formula & symmetry & system & method & remark & result \\
\hline
CoAl5 & P-3m1 & (11-20) surface, 8.4 Å film & PET-OMat-S (machine-learned potential) & - & surface energy 1.18 J/m² \\
Ti5GaSi2 & I4/mcm & neutral Ga vacancy, 32-atom cell, from the pure elements & DFT-HSE06 & doubtful: it includes the strain energy of another functional's geometry & formation energy 3.85 eV \\
orthorhombic MoPtNi2 & Pnma, No. 62 & substitutional Al on the Pt site (Al_Pt), 1/8 substitution & DFT-r2SCAN & - & density of states within about 0.4 eV of the Fermi level 0.747 states/eV per atom \\
tetragonal dimanganese boride(100) slab & I4/mcm, No. 140 & 10.0 Å thick & optB86b-vdW & doubtful: it includes the strain energy of another functional's geometry & surface energy 4.04 J/m² \\
Ba2MgPd4In3 & C222 & La substituting for Ba, 1 in 6 & BEEF-vdW & - & density of states within about 0.4 eV of the Fermi level 0.578 states/eV per atom \\
orthorhombic HfSe5 & Cmcm, No. 63 & - & HSE06+D3(BJ) & doubtful: it includes the strain energy of another functional's geometry & formation energy -0.75 eV per atom \\
L12 PdCu3 & Pm-3m, No. 221 & substitutional Cr on the Pd site (Cr_Pd), 1/8 substitution & DFT-r2SCAN & - & lattice constant a 3.674 Å; mean distance from the doped site to its 12 nearest neighbours 2.596 Å; change in volume per atom 0.141 % \\
Sc2Co12P7 & P-6 & neutral Co-on-Sc antisite (12-fold site), 42-atom cell & DFT-PBEsol & doubtful & mean outward shift of the defect site's first shell of neighbours -0.047 Å; largest shift of a host atom 0.116 Å \\